compound	case	theory	remark	result
F-43m InSb containing 2.3×10²⁰ cm⁻³ of Zn_In defects (1.56% of In sites)	periodic array of neutral dopants, at the undoped r2SCAN+rVV10 lattice, no spin-orbit coupling	DFT (r2SCAN)	not checked against measurements	free-hole count per dopant 1
GaAlAs2 (space group P-4m2) with 12.5% of the Ga atoms replaced by Mg (1.4×10²¹ cm⁻³)	ordered alloy, periodic array of neutral dopants, at the undoped r2SCAN lattice, no spin-orbit coupling	HSE06 on r2SCAN geometries	not checked against measurements	free-hole count per dopant 1; calculated Eg (undoped host) 1.824 eV
BP (F-43m) with 3.12% of the B atoms replaced by Be (1.3×10²¹ cm⁻³)	periodic array of neutral dopants, at the undoped r2SCAN lattice, no spin-orbit coupling	HSE06 on r2SCAN geometries	not checked against measurements	free-hole count per dopant 1; calculated Eg (undoped host) 1.961 eV
2H-phase MoTe2 (P63/mmc) with 3.12% V-for-Mo substitution (dopant concentration 4.1×10²⁰ cm⁻³)	bulk layered crystal, periodic array of neutral dopants, at the undoped r2SCAN+rVV10 lattice, no spin-orbit coupling	LAK on r2SCAN+rVV10 geometries	not checked against measurements	free-hole count per dopant 1